Calculated properties

Crystal, Space group, Method, Remark, E_f [eV per atom]
tetragonal Cs2TeBr5Cl, #107, r2SCAN, doubtful: it includes the strain energy of another functional's geometry, -1.4